First-principles data

[r2SCAN ΔSCF on r2SCAN+rVV10 geometries] pristine Ru(0001), C atom (bonded to 3 H and S) of intact adsorbed MeSO3H, 0.99 nm⁻² coverage (remark: not checked against measurements; at best metastable, as a reacted form is lower): initial-state part of the C 1s shift (relative to C bonded to 3 H and S in gaseous MeSO3H, after adding the adsorbate-free surface's work function) = 1.69 eV
[r2SCAN ΔSCF on r2SCAN+rVV10 geometries] TiN(100) (clean surface), C atom (in C2H6N; bonded to 3 H and N; one of 2 alike) of the adsorbed product of the step Hf(NMe2)4 → Hf(NMe2)3* + NMe2*, 0.86 nm⁻² coverage (remark: not checked against measurements; the program warned about the relaxation's electronic state; the product may have lower forms): initial-state term of the carbon 1s core-level shift (CLS) after adding the adsorbate-free surface's work function, taking carbon bonded to 3 H and N in an isolated Hf[N(CH₃)₂]₄ molecule as zero = -0.11 eV